Compound; Case; Method; Remark; Result
freestanding Hf0.5Zr0.5O2 membrane with (010) faces and 2 cation layers, derived from the antipolar orthorhombic Pbca polymorph; Miller indices referred to a 10.0 × 5.2 × 5.1 Å cell, alternating Hf and Zr planes, clean surface; HSE06 on r²SCAN+rVV10 geometries; "not checked against measurements; the film left that phase as it relaxed, and what it became depends on the search; the k-mesh can miss a band edge"; "ionisation energy on the higher-vacuum-level side 9.01 eV; depth of the valence band maximum below the lower of the two surface vacuum levels 8.98 eV; electron affinity referenced to the higher of the slab's two vacuum levels 3.68 eV; electron affinity (EA) on the lower-vacuum-level side 3.64 eV; theoretical energy band gap (counting any surface states) 5.33 eV"
freestanding HfO2 membrane with (100) faces and 6 cation layers, derived from the antipolar orthorhombic Pbca polymorph; indices referred to a 10.0 × 5.2 × 5.0 Å cell, 1 × (2 N substituting for 3 O) per 26 Å² surface cell on each side; one-shot HSE06 on r²SCAN+rVV10 orbitals and geometries; "not checked against measurements; the k-mesh can miss a band edge"; "VBM depth below the mean vacuum level of the two faces 7.20 eV; electron affinity averaged over both surfaces 2.94 eV; theoretical energy band gap (counting any surface states) 4.26 eV"
a free-standing (211) film of 5 cation layers cut from antipolar orthorhombic (Pbca) ZrO2; indexed on a 10.1 × 5.3 × 5.1 Å cell, at +3% biaxial strain, bare; r²SCAN+rVV10; "the same calculation in HSE06 missed its lab check; the k-mesh can miss a band edge"; ionization energy (IE) from the bulk VBM to the mean vacuum level of the two faces 6.81 eV